Relaxed structures from a DFT study of the step Hf-O-H* + SiMe3(NMe2) → Hf-O-SiMe3* + HNMe2 (earlier: HfCl4 binds at O-H and loses Cl as HCl, then H2O replaces the grafted group's Cl with OH, releasing HCl (three times)) on α-cristobalite SiO2(101) with 4.9 single silanols per nm²

They can include metastable forms, forms that only their symmetry keeps from distorting, and reference structures, such as a clean host or a free molecule. Many lattices were held, and may come from another functional. Learned potentials proposed many of the starting structures, and made any amorphous part.

A slab (3 C, 26 H, 1 Hf, 67 O and 33 Si atoms), relaxed in r2SCAN+rVV10 with the first 40 atoms held:
130
Lattice="12.8567 0 0 -2.0524 12.6918 0 0 0 23" pbc="T T F"
H 7.08 2.814 4.75
H 3.353 5.987 4.75
H -0.375 9.16 4.75
H 8.755 12.333 4.75
H 1.73 0.184 5.224
H 10.859 3.357 5.224
H 7.132 6.53 5.224
H 3.405 9.703 5.224
O 5.86 1.102 6.082
Si 6.589 2.542 6.105
O 2.133 4.275 6.082
Si 2.862 5.715 6.105
O 11.262 7.448 6.082
Si -0.866 8.888 6.105
O 7.535 10.621 6.082
Si 8.264 12.061 6.105
O 9.266 0.518 6.524
O 5.539 3.691 6.524
O 1.812 6.864 6.524
O 10.942 10.037 6.524
Si 2.254 0.294 6.593
O 0 2.816 6.648
Si 11.383 3.467 6.593
O 9.129 5.989 6.648
Si 7.656 6.64 6.593
O 5.402 9.162 6.648
Si 3.929 9.813 6.593
O 1.675 12.335 6.648
O 2.383 1.84 7.04
O 11.512 5.013 7.04
O 7.785 8.186 7.04
O 4.058 11.358 7.04
Si 5.232 0.017 7.095
Si 1.505 3.19 7.095
Si 10.634 6.363 7.095
Si 6.907 9.536 7.095
O 7.806 2.577 7.164
O 4.078 5.75 7.164
O 0.351 8.923 7.164
O 9.48 12.096 7.164
Si 9.104 1.72 7.597
O 10.409 2.672 7.618
Si 5.378 4.892 7.604
O 6.681 5.849 7.615
Si 1.649 8.062 7.598
O 2.952 9.02 7.618
Si 10.78 11.239 7.6
O -0.773 12.193 7.616
O 5.261 0.682 8.568
O 1.549 3.818 8.581
O 10.644 7.006 8.578
O 6.933 10.156 8.586
O 8.899 1.13 9.088
O 5.191 4.315 9.1
O 1.444 7.448 9.078
O 10.582 10.671 9.099
O 1.795 11.672 9.929
Si 4.598 0.413 10.011
O 0.098 2.166 10.004
Si 0.908 3.57 10.038
O 9.25 5.341 10.038
Si 10.022 6.764 10.047
Si 6.314 9.891 10.048
O 5.513 8.49 10.054
O 3.586 1.594 10.415
O -0.104 4.784 10.373
O 9.008 7.965 10.42
O 5.29 11.101 10.4
Si 9.446 1.343 10.596
Si 5.707 4.504 10.625
Si 1.971 7.65 10.594
Si -1.738 10.867 10.614
O 10.904 0.686 10.779
O 7.179 3.866 10.816
O 3.437 7.013 10.8
O -0.268 10.225 10.782
O 2.119 9.224 10.928
O 9.577 2.901 10.978
O 5.835 6.065 11.023
Si 1.281 10.601 11.036
O -1.604 12.43 11.013
O 5.785 0.415 11.125
Si 12.434 1.096 11.105
Si 8.711 4.263 11.127
O 11.212 6.782 11.141
O 2.062 3.571 11.168
Si 4.964 7.417 11.151
O 7.481 9.94 11.165
Si -0.337 5.91 11.516
Si 5.075 12.293 11.456
O 8.402 0.572 11.579
Si 3.39 2.733 11.569
O 4.677 3.719 11.588
O 0.938 6.909 11.595
Si 8.822 9.109 11.559
O 10.092 10.108 11.6
O 1.57 11.24 12.481
O 12.567 1.78 12.576
O 8.833 4.862 12.628
O 5.203 8.001 12.639
O -0.666 5.201 12.942
O 4.746 11.627 12.946
O 3.107 2.096 13.02
H 9.719 5.063 12.955
H -0.324 4.309 13.074
O 8.678 8.499 13.05
H 4.59 8.576 13.141
H 0.361 1.397 13.177
H 7.905 7.948 13.217
H 5.292 10.878 13.225
H -0.338 9.122 13.369
H 3.802 1.616 13.515
H -0.75 12.172 13.577
Hf 2.664 11.333 14.082
O 3.822 9.695 14.343
O 4.977 0.573 14.446
H 11.113 8.803 14.375
C -0.671 9.023 14.407
H 10.619 11.907 14.507
H 5.763 1.111 14.554
C -1.154 12.043 14.587
H -0.165 8.153 14.837
H 3.556 9.062 15.016
H 1.096 0.264 15.161
Si -0.324 10.569 15.385
O 1.307 10.865 15.365
H 10.907 10.2 17.212
C -0.872 10.38 17.153
H -0.368 9.536 17.633
H -0.649 11.278 17.735

A slab (3 C, 26 H, 1 Hf, 67 O and 33 Si atoms), relaxed in rev-vdW-DF2 with the first 40 atoms held:
130
Lattice="12.8567 0 0 -2.0524 12.6918 0 0 0 23" pbc="T T F"
H 7.08 2.814 4.75
H 3.353 5.987 4.75
H -0.375 9.16 4.75
H 8.755 12.333 4.75
H 1.73 0.184 5.224
H 10.859 3.357 5.224
H 7.132 6.53 5.224
H 3.405 9.703 5.224
O 5.86 1.102 6.082
Si 6.589 2.542 6.105
O 2.133 4.275 6.082
Si 2.862 5.715 6.105
O 11.262 7.448 6.082
Si -0.866 8.888 6.105
O 7.535 10.621 6.082
Si 8.264 12.061 6.105
O 9.266 0.518 6.524
O 5.539 3.691 6.524
O 1.812 6.864 6.524
O 10.942 10.037 6.524
Si 2.254 0.294 6.593
O 0 2.816 6.648
Si 11.383 3.467 6.593
O 9.129 5.989 6.648
Si 7.656 6.64 6.593
O 5.402 9.162 6.648
Si 3.929 9.813 6.593
O 1.675 12.335 6.648
O 2.383 1.84 7.04
O 11.512 5.013 7.04
O 7.785 8.186 7.04
O 4.058 11.358 7.04
Si 5.232 0.017 7.095
Si 1.505 3.19 7.095
Si 10.634 6.363 7.095
Si 6.907 9.536 7.095
O 7.806 2.577 7.164
O 4.078 5.75 7.164
O 0.351 8.923 7.164
O 9.48 12.096 7.164
Si 9.109 1.716 7.621
O 10.418 2.677 7.648
Si 5.378 4.887 7.627
O 6.689 5.849 7.648
Si 1.65 8.056 7.62
O 2.961 9.021 7.649
Si 10.781 11.234 7.621
O -0.763 12.193 7.648
O 5.258 0.692 8.58
O 1.553 3.847 8.582
O 10.641 7.019 8.588
O 6.923 10.165 8.601
O 8.926 1.11 9.125
O 5.171 4.294 9.129
O 1.431 7.429 9.106
O 10.555 10.652 9.123
Si 4.583 0.416 10.03
O 0.119 2.137 9.986
Si 0.887 3.579 10.035
O 1.802 11.65 9.95
O 9.22 5.347 10.054
Si 10 6.78 10.063
O 5.499 8.487 10.091
Si 6.295 9.906 10.074
O 3.537 1.591 10.426
O -0.166 4.773 10.37
O 8.972 7.989 10.43
O 5.252 11.118 10.427
Si 9.472 1.341 10.648
Si 1.972 7.615 10.634
Si -1.732 10.843 10.64
Si 5.706 4.477 10.664
O 7.178 3.809 10.848
O 3.442 6.954 10.835
O -0.264 10.154 10.78
O 10.935 0.675 10.889
O 9.621 2.913 11.014
O 2.153 9.196 10.983
O -1.544 12.413 11.034
Si 12.488 1.091 11.146
O 5.869 6.046 11.065
Si 1.282 10.571 11.066
O 5.767 0.46 11.164
O 2.038 3.614 11.187
Si 8.709 4.26 11.166
O 11.189 6.809 11.178
Si 4.97 7.396 11.199
O 7.462 9.982 11.209
Si -0.373 5.893 11.545
Si 5.056 12.315 11.504
O 8.407 0.582 11.637
Si 3.351 2.734 11.593
O 4.668 3.697 11.65
O 0.931 6.871 11.645
Si 8.8 9.121 11.603
O 10.095 10.106 11.66
O 1.528 11.226 12.525
O -0.167 1.794 12.619
O 8.814 4.864 12.679
O 5.209 7.966 12.707
H 0.735 1.727 12.996
O 2.985 2.086 13.041
H 9.711 5.059 13.014
O -0.729 5.159 12.969
O 4.705 11.663 13.008
H -0.427 4.237 13.073
O 8.64 8.489 13.098
H 4.599 8.573 13.198
H 7.827 7.978 13.262
H 5.274 10.932 13.324
H -0.346 8.931 13.427
H 3.661 1.582 13.57
H -1.079 11.93 13.779
Hf 2.597 11.308 14.151
O 3.823 9.7 14.401
O 4.829 0.573 14.514
H 11.195 8.433 14.505
C -0.606 8.755 14.485
H 5.603 1.135 14.667
H 10.393 11.449 14.783
C -1.392 11.709 14.813
H 0.01 7.916 14.85
H 3.584 9.057 15.089
O 1.247 10.769 15.413
H -1.278 12.629 15.41
Si -0.365 10.305 15.51
C -0.763 9.993 17.312
H 11.039 9.696 17.436
H -0.137 9.185 17.725
H -0.592 10.897 17.919

A slab (3 C, 26 H, 1 Hf, 67 O and 33 Si atoms), relaxed in PBEsol with the first 40 atoms held:
130
Lattice="12.8567 0 0 -2.0524 12.6918 0 0 0 23" pbc="T T F"
H 7.08 2.814 4.75
H 3.353 5.987 4.75
H -0.375 9.16 4.75
H 8.755 12.333 4.75
H 1.73 0.184 5.224
H 10.859 3.357 5.224
H 7.132 6.53 5.224
H 3.405 9.703 5.224
O 5.86 1.102 6.082
Si 6.589 2.542 6.105
O 2.133 4.275 6.082
Si 2.862 5.715 6.105
O 11.262 7.448 6.082
Si -0.866 8.888 6.105
O 7.535 10.621 6.082
Si 8.264 12.061 6.105
O 9.266 0.518 6.524
O 5.539 3.691 6.524
O 1.812 6.864 6.524
O 10.942 10.037 6.524
Si 2.254 0.294 6.593
O 0 2.816 6.648
Si 11.383 3.467 6.593
O 9.129 5.989 6.648
Si 7.656 6.64 6.593
O 5.402 9.162 6.648
Si 3.929 9.813 6.593
O 1.675 12.335 6.648
O 2.383 1.84 7.04
O 11.512 5.013 7.04
O 7.785 8.186 7.04
O 4.058 11.358 7.04
Si 5.232 0.017 7.095
Si 1.505 3.19 7.095
Si 10.634 6.363 7.095
Si 6.907 9.536 7.095
O 7.806 2.577 7.164
O 4.078 5.75 7.164
O 0.351 8.923 7.164
O 9.48 12.096 7.164
Si 9.113 1.718 7.615
O 10.415 2.681 7.636
Si 5.38 4.891 7.622
O 6.687 5.85 7.634
Si 1.651 8.059 7.615
O 2.958 9.023 7.637
Si 10.782 11.237 7.615
O -0.764 12.193 7.636
O 5.242 0.66 8.589
O 1.555 3.844 8.577
O 10.637 7.007 8.588
O 6.906 10.154 8.601
O 8.962 1.125 9.125
O 5.194 4.322 9.133
O 1.443 7.451 9.106
O 10.568 10.674 9.123
O 0.119 2.155 9.99
Si 0.888 3.59 10.027
Si 4.586 0.432 10.052
O 9.174 5.389 10.065
Si 9.992 6.793 10.061
O 5.459 8.525 10.117
Si 6.286 9.919 10.079
O 1.782 11.684 10.059
O -0.161 4.786 10.346
O 3.567 1.634 10.419
O 8.997 8.026 10.415
O 5.272 11.151 10.436
Si 1.95 7.641 10.642
Si -1.75 10.875 10.647
Si 9.479 1.389 10.65
Si 5.691 4.526 10.676
O -0.29 10.191 10.822
O 7.156 3.867 10.911
O 3.417 6.995 10.87
O 10.937 0.755 10.958
O 9.591 2.962 10.991
O 2.109 9.215 11.004
O -1.571 12.44 11.038
O 5.835 6.091 11.075
Si 1.248 10.585 11.141
O 5.786 0.491 11.162
Si 12.502 1.132 11.173
O 2.035 3.636 11.175
Si 8.693 4.305 11.186
O 11.177 6.796 11.173
Si 4.941 7.438 11.229
O 7.456 9.987 11.201
Si -0.381 5.889 11.526
Si 5.076 12.353 11.496
O 8.412 0.629 11.63
Si 3.35 2.767 11.583
O 0.906 6.883 11.634
Si 8.797 9.139 11.594
O 4.648 3.746 11.651
O 10.07 10.145 11.657
O -0.081 1.83 12.631
O 1.483 11.166 12.632
O 8.86 4.885 12.697
O 5.193 7.993 12.731
H 0.86 1.817 12.925
O -0.733 5.141 12.939
O 2.976 2.112 13.022
H -0.425 4.217 13.025
H 9.775 5.077 12.985
O 4.731 11.726 13.011
O 8.63 8.502 13.078
H 7.8 8.016 13.235
H 4.618 8.649 13.22
H 5.235 10.94 13.314
H 3.669 1.586 13.529
Hf 2.688 11.393 14.131
O 4.858 0.686 14.317
H 5.637 1.262 14.341
O 3.92 9.774 14.32
H -1.242 12.043 15.039
H 3.73 9.178 15.064
H -0.737 8.968 15.175
O 1.603 10.97 15.649
C -0.98 12.111 16.11
C -0.468 9.081 16.239
H 1.489 0.424 16.296
H 0.251 8.284 16.495
Si 0.235 10.775 16.584
H -1.917 12.021 16.687
H -1.383 8.908 16.831
C 0.735 10.935 18.378
H 1.185 11.922 18.581
H 1.468 10.16 18.662
H -0.142 10.824 19.039
